Computed values

Mo2RhNi (Pmmm) | PET-OMat-S (machine-learned potential) | frequency of the lowest Γ-point optical mode (negative values denote imaginary frequencies): 110.4 cm⁻¹
Nb$_{10}$CoRh intermetallic (C2/m), -3% biaxial strain in the (100) plane | DFT (PBEsol) (remark: without LO-TO splitting) | highest-frequency Γ mode without LO–TO splitting: 262 cm⁻¹
L21 NbRu$_{2}$Al, +1.5% uniaxial strain along [111], other dimensions held | SevenNet-0 (machine-learned potential) (remark: without LO-TO splitting) | highest-frequency Γ mode without LO–TO splitting: 266 cm⁻¹
barium hafnium sulfide (BaHfS$_{3}$) (C2/m) | PET-OMAD-S (machine-learned potential) | E$_{f}$: -1.9 eV per atom
LiAg$_{5}$Sb$_{2}$O$_{8}$ (P$\bar{4}$) | DFT (PBEsol) | cell volume per atom: 14 Å³ per atom
Hf$_{2}$ZrTe$_{3}$H$_{6}$ (Cm) | PET-OMAD-S (machine-learned potential) (remark: without LO-TO splitting) | highest-frequency Γ mode without LO–TO splitting: 1351 cm⁻¹
Al$_{2}$PAs (P$\bar{4}$m2), at 2 GPa | DFT-LDA | cell volume per atom: 21 Å³ per atom
TiRhAu (C2/c), on the lattice of TiRhCu | HSE06 hybrid DFT (remark: without LO-TO splitting) | highest-frequency Γ mode without LO–TO splitting: 304 cm⁻¹
scandium tungsten nitride (ScWN$_{3}$) (Pm) | PET-MAD-S 1.6 (machine-learned potential) | E$_{f}$: -1.2 eV per atom
Sr$_{4}$Sn$_{4}$AsP$_{3}$ (Cm) | r2SCAN meta-GGA | cell volume per atom: 29 Å³ per atom
Y$_{4}$NiCu$_{3}$ intermetallic (P4/mmm) | PET-OMat-S (machine-learned potential) | elastic constant C$_{44}$: 32.98 GPa | Poisson's ratio from the Hill-averaged bulk and shear moduli: 0.313 | longitudinal sound speed in the polycrystalline material: 4.305 km/s | v$_{t}$ (polycrystal): 2.246 km/s | elastic Debye temperature θ$_{D}$: 273.4 K
lithium tin antimonide (LiSnSb) (P3m1) | r2SCAN+rVV10 | N(E) within ~0.2 eV of E$_{F}$: 0.139 states/eV per atom
TaWMo3 (I4mm) | DFT (PBEsol) | E$_{f}$: -0.1 eV per atom
iron aluminum germanide (FeAlGe) (P4/nmm), +4.5% shear strain between [110] and [001] | DFT (PBEsol) (remark: without LO-TO splitting) | highest-frequency Γ mode without LO–TO splitting: 358 cm⁻¹
Ta2NbWRu2 (Cmmm, no. 65), at 5 GPa | r2SCAN meta-GGA | lattice constant a: 4.438 Å | cell length b: 13.47 Å | length of lattice vector c: 3.167 Å | D$_{calc}$: 14.75 g/cm^3 | average nearest-neighbor distance: 2.724 Å | shortest Ta–X distance (X in the first shell): 2.723 Å
MgGeN$_{2}$ (I$\bar{4}$2d), at 6 GPa | PET-OMat-S (machine-learned potential) (remark: without LO-TO splitting) | highest-frequency Γ mode without LO–TO splitting: 743 cm⁻¹